DFT results

Task: estimate the r²SCAN ΔSCF on r²SCAN+rVV10 geometries result for a surface Si atom (bonded to O and 2 Si, and to C of the adsorbate; 1.4 Å below the adsorbate-free surface's top heavy atom) beside reacted 3-hexyne (inserted into a surface Si-Si bond) on Si(100)(2×1) with 0.5 ML OH and 0.5 ML H paired on each dimer, with OH confined to one side of the row (adsorbed at an areal density of 0.85/nm²) (remark: other products may be lower).
Answer: Si 2p3/2 XPS binding energy referred to the vacuum level of the surface before adsorption and calibrated to a single measured peak 104.70 eV, ΔEB(Si 2p3/2) relative to the substrate line 1.13 eV, initial-state contribution to the Si 2p3/2 core-level shift relative to the substrate peak 0.55 eV and core-hole screening contribution to the Si 2p3/2 BE shift relative to the substrate signal 0.58 eV

Q: What does scalar-relativistic ωB97M-V give for a pair of neutral Mn and Zn atoms in vacuum (lowest electronic state found, relative to the separated-atom limit) (remark: not checked against measurements)?
A: The interaction energy at a separation of 0.6 Å is 636.0 eV, the interaction energy at a separation of 0.7 Å is 366.7 eV, the interaction energy at a separation of 0.8 Å is 224.6 eV, the interaction energy at a separation of 0.9 Å is 141.5 eV, the interaction energy at a separation of 1 Å is 90.08 eV and the interaction energy at a separation of 1.1 Å is 58.45 eV.

Q: What does PBEsol on r²SCAN+rVV10 geometries give for a freestanding (111)-oriented ZrO2 thin film 5 cation layers thick, cut from the ferroelectric orthorhombic Pca2_1 phase (polar along c, each face carrying 2 H2O per 46 Å² surface cell) (remark: not checked against measurements; it may have no barrier to the lower form; sensitive to the arrangement of H; only metastable)?
A: The ΔE_vac (P+ surface minus P− surface) is -1.15 eV.

Task: estimate the harmonic transition-state theory on rev-vdW-DF2 result for the step in which adsorbed CH2CCH2 and adsorbed O react to give adsorbed CH2CCH and adsorbed OH on Ir(111) (remark: this method missed its lab check on barriers).
Answer: log10 of the forward rate constant in s⁻¹ at 200 °C, per site at unit coverages -0.4, log10 of the forward rate constant in s⁻¹ at 300 °C, per site at unit coverages 2.0, log10 of the forward rate constant in s⁻¹ at 400 °C, per site at unit coverages 3.6 and log10(k_rev/s⁻¹) at 300 °C, per site at unit coverages 2.7

Task: estimate the ωB97X-D3(BJ) result for gaseous GeMeCl⁺ (doublet, cation of: chloro(methyl)germanium).
Answer: ZPE 1.005 eV, lowest vibrational frequency in the harmonic approximation 76 cm^-1 and highest normal-mode frequency (harmonic) 3217 cm^-1

Task: estimate the HSE06 result for a rhodium interstitial defect (Rh_i) in m-hafnium oxide (N↑ − N↓ equivalent to 0 μB at q = +3 and 1 μB at q = +2).
Answer: transition level ε(3+/2+) measured from the VBM 1.35 eV and transition level ε(3+/2+) measured down from the CBM 4.37 eV

Q: What does LAK on r²SCAN geometries give for an O atom (bonded to 2 In and 1 Ga; 2.76 Å from the defect) at an O vacancy (charge 0; the missing O was bonded to 2 In and 1 Ga; nearest metals In at 1.5 Å, In at 1.8 Å, Ga at 1.9 Å, Ga at 3.5 Å and In at 3.6 Å) in amorphous In-Ga mixed oxide with a molar In-to-Ga ratio of 2:1 (remark: such values missed their lab check; a learned potential made the glass)?
A: The ¹⁷O C_Q is 3.80 MHz.

Q: What does r²SCAN+rVV10 give for CF3 on hydroxylated α-quartz SiO2(0001) with 9.7 geminal (Q2) silanols per nm² (undissociated, 0.70 molecules/nm²) (remark: this method missed its lab check)?
A: The electronic adsorption energy ΔE_ads, exothermic negative is -0.24 eV.

Task: estimate the ωB97M-V/C-PCM//B3LYP-D4 result for the aqueous-phase Si-Si bond-breaking reaction of OH⁻ with the SiF-Si dimer of a nine-atom Si(100) cage saturated with hydrogen (a cluster model of silicon) (associative pathway, 3 additional explicit waters, etchant concentration 1 mol/L) (remark: this method missed its lab check).
Answer: maximum Gibbs energy rise from the reactants or any minimum to a later transition state at 25 °C 40.0 kJ mol⁻¹ and log10 of the Eyring rate constant per bond (s⁻¹) at 25 °C and 1 M etchant 5.8

Task: estimate the r2SCAN result for an In atom (neighbours O at 2.10, 2.14, 2.15, 2.20, 2.20 and 2.62 Å; nearest metal Zn at 3.20 Å; 4.19 Å from the defect) at interstitial H (charge 0; as H on metal; nearest metals In at 2.3 Å, Ga at 2.3 Å, In at 2.4 Å, Ga at 2.4 Å and Ga at 2.9 Å) in amorphous InGaZnO_x (In/Ga/Zn molar ratio 2/2/1) (remark: a learned potential made the glass; this form is never the stable one in HSE06).
Answer: s contribution to the local spin moment in the PAW sphere 0.003 electrons, α minus β p-electron population in the atom's PAW sphere 0.004 electrons and net spin of d character in the atom's projector augmented-wave sphere 0.002 electrons

Task: estimate the r²SCAN with HSE06 band edges result for a tantalum interstitial defect (Ta_i) in zincblende gallium phosphide (remark: a lower state may be missing; such peaks were too low in GaN).
Answer: free-to-bound emission peak (radiative electron capture, initial q = +2) 1.16 eV

Task: estimate the r²SCAN+rVV10 result for the reaction Ge-H* + SiH3Cl → Ge-Cl* + SiH4 on Ge(100)-(2×1), with one H on each dimer atom (1.28 nm² cell).
Answer: product-state length of the newly formed Ge–Cl bond 2.19 angstrom

Task: estimate the rev-vdW-DF2 result for the reaction SiH3N(C(CH3)(NCH(CH3)2))(CH(CH3)2)* → SiH2N(C(CH3)(NCH(CH3)2))(CH(CH3)2)* + H* on Si-terminated NiSi2(111).
Answer: Si–H distance in the transition state, breaking bond 1.82 angstrom, rigid-slab imaginary frequency at the first-order saddle point, given as a positive number 261 cm^-1, net adsorbate charge at the transition state from Bader analysis -1.40 e and ΔE_ZPE‡ for the forward reaction -0.05 eV

Task: estimate the PBE0-D3(BJ)//ωB97X-D3(BJ) result for the gas-phase dissociative electron attachment e⁻ + Sc(OH)2 → Sc(OH)⁻ + OH (remark: not checked against measurements).
Answer: 0 K thermochemical threshold energy 4.56 eV

Q: What does r²SCAN+rVV10 give for B-substituted Al0.75Sc0.25N in the layered hexagonal phase, kept flat, with B at 8.33% cation-site occupancy (in-plane lattice fixed to that of wurtzite (0001) at +2% biaxial strain, one Al32Sc12B4N48 special quasirandom structure) (remark: not checked against measurements)?
A: The unit-cell dimension a is 3.270 angstrom and the c-axis lattice constant is 4.451 angstrom.

Q: What does r²SCAN-D4/SMD//B3LYP-D4 give for the titanium silicate model compound Si(OH)3-OTi(OH)3 undergoing Si–O cleavage by OH⁻ in aqueous medium (associative pathway, 3 additional explicit waters, etchant concentration 1 mol/L) (remark: this method missed its lab check; includes the metal's uptake of water; the metal may hold too few waters; forms with a further bridge, which can be much lower, were left out)?
A: The G_rel of the reactant complex (RC) at 25 °C, with the infinitely separated reactants set to zero is -60.2 kJ mol⁻¹, the relative Gibbs free energy of TS1 (Si-O bond forming and 2 H transfers, 25 °C, separated reactants set to zero) is 12.8 kJ mol⁻¹, the free energy ΔG of the reaction intermediate referenced to infinitely separated reactants (adduct, 25 °C) is -6.9 kJ mol⁻¹, the ΔG of TS2 vs. separated reactants (Si–O cleavage, 25 °C) is 5.5 kJ mol⁻¹ and the G_rel of the product complex (25 °C, reference: infinitely separated reactants) is -37.2 kJ mol⁻¹.